When In2TeS4(100) (No. 87) (7.3 Å slab) is calculated with WC, the E_vac − E_VBM is 5.7 eV.
We ran r2SCAN on Pb substituting for Al (Pb_Al) (8-fold site) in Al3Ni4Hf (No. 166) (substituted fraction x = 1/12) and found that its N(E) within ~0.4 eV of EF is 0.493 states/eV per atom.
When RbC (No. 62) is calculated with HSE06, the calculated smallest direct gap is 4.896 eV.
We ran PBEsol on Ga3InSr2S8 (No. 16) and found that its heat of formation is -1.1 eV per atom.
As measured, undoped YVO4 (I41/amd) has a band gap of 3.8 eV. We ran HSE06 on Pd substituting for Y (Pd_Y) in wakefieldite (yttrium orthovanadate) (substituted fraction x = 1/8) and found that its calculated largest energy gap near the Fermi level is 2.712 eV, its calculated HOMO-LUMO energy gap ΔEHL is 2.712 eV, its net spin magnetisation per cell is 1 μB and its highest spin moment of any atom is 0.597 μB.
When the (101) face of cobalt digermanide (CoGe2) (No. 140) (9.4 Å slab) is calculated with HSE06 (remark: doubtful: it includes the strain energy of another functional's geometry), the surface energy is 1.1 J/m^2.
We ran r²SCAN+D3(BJ) on a two-dimensional crystal of Co2AsTe2 (No. 194) (N = 4 layers) and found that its average nearest-neighbour interatomic distance is 2.456 angstrom, its vertical distance between the top and bottom atoms is 30.27 angstrom and its mean interlayer spacing ⟨d⟩ is 8.343 angstrom.
When Co substituting for Nb (4-fold site) in gamma-Nb4N3 (I4/mmm) (5% Co) is calculated with HSE06 (remark: doubtful: the cell isn't fully relaxed), the N(E) within ~0.4 eV of EF is 0.299 states/eV per atom, the spin polarisation in the vicinity of the Fermi level is -3.05 %, the net spin magnetisation per cell is 1.885 μB and the highest spin moment of any atom is 2.005 μB.
When CsKIn2F6 (R3) is calculated with N12 (remark: doubtful), the average electron effective mass is 0.76 m0.
We ran rVV10 on Cl substituting for O (site 1 of 3) in V3O7 (Pmmn) (1 in 28) and found that its net spin magnetisation per cell is 5 μB and its highest spin moment of any atom is 1.060 μB.
We ran LDA on the neutral H interstitial (H_i) in In7P3As4 (No. 44) (28-atom simulation cell, with respect to the elemental phases) (remark: doubtful: it includes the strain energy of another functional's geometry) and found that its E_f is 0.9 eV.
When the (11-20) surface of MgCdTe2 (R3m) (9.2 Å film) is calculated with LDA, the E_vac − E_VBM is 5.7 eV.
When AlCu2Ni(11-20) (No. 160) (7.9 Å slab) is calculated with PBEsol, the calculated electronic band gap is 0.0 eV.
When S substituting for Cl (S_Cl) in a sheet of TlRuOCl4 (substituted fraction x = 1/16) is calculated with optPBE-vdW, the N(E) within ~0.4 eV of EF is 0.406 states/eV per atom.
When AlIn4Mg5(110) (No. 123) (9.0 Å slab) is calculated with HSE06, the N(E) within ~0.2 eV of EF is 0.362 states/eV per atom.
When the (0001) surface of Ta2MoCo9 (P-3m1) (6.2 Å film) is calculated with r2SCAN, the E_vac − EF is 5.0 eV.
We ran PBEsol on a (001) film of Ba3Au2Ge4 (about 9 Å thick (on the ordered crystal's own axes), with La for the outermost Ba) and found that its calculated electronic band gap is 0.0 eV.
We ran HSE12s on Nb5Ru (C2/m) and found that its N(E) within ~0.4 eV of EF is 0.705 states/eV per atom.
We ran TASK on the (110) surface of Rh3Pt (P4/mmm) (5.7 Å film) and found that its E_vac − EF is 4.7 eV.
We ran HSE06 on AgPtZr4 (No. 123) (remark: doubtful: it includes the strain energy of another functional's geometry) and found that its heat of formation is -0.5 eV per atom.
When infinite-layer NiPrO2 is calculated with PBEsol, the magnetic moment per atom is 0.5 μB per atom.
We ran r2SCAN on P substituting for Se (site 2 of 2) in Zn2SeTe (Pmm2) (1 in 6) and found that its a-axis length is 4.141 angstrom, its b-axis length is 12.39 angstrom, its lattice constant c is 5.896 angstrom, its ⟨dNN⟩ (dopant site, 4-fold coordination) is 2.327 angstrom and its ΔV/V (per-atom volumes) is -1.311 %.
We ran PBEsol on RhRuCaC2(100) (No. 119) (14.8 Å slab) and found that its N(E) within ~0.2 eV of EF is 0.414 states/eV per atom.
When the (0001) surface of BaMo3Te3 (P63/m) (4.6 Å film) is calculated with PBEsol, the E_vac − E_VBM is 4.7 eV.